Simulation summary

spinel MgV2O4 in Fd-3m, +2% biaxial strain in the (001) plane by DFT (r2SCAN) (remark: not the ground state; doubtful: the result may have an error that comes from the set-up or the analysis; without LO-TO splitting) → highest Γ-point phonon frequency 682 cm-1
GeIBr2 in C2/m, at 8 GPa by HSE06+D3 (remark: without LO-TO splitting) → highest Γ-point phonon frequency 345 cm-1
Al2N7Sc3Y2 in R-3m by PET-OMat-S (machine-learned potential) (remark: without LO-TO splitting) → highest Γ-point phonon frequency 662 cm-1
omega-Nb by MACE-MPA-0 (machine-learned potential) (remark: without LO-TO splitting) → highest Γ-point phonon frequency 166 cm-1
AlAsGaSb in P3m1 by DFT-PBEsol (remark: without LO-TO splitting) → highest Γ-point phonon frequency 323 cm-1
Ba4PoTe3 in Pm-3m by DFT-PBEsol (remark: without LO-TO splitting) → highest Γ-point phonon frequency 100 cm-1
AlCaLa2 in P4/mmm by MACE-MPA-0 (machine-learned potential) (remark: without LO-TO splitting) → highest Γ-point phonon frequency 191 cm-1
wolframite-type O4ScTa in P2/c by r²SCAN+D3(BJ) (remark: without LO-TO splitting) → highest Γ-point phonon frequency 837 cm-1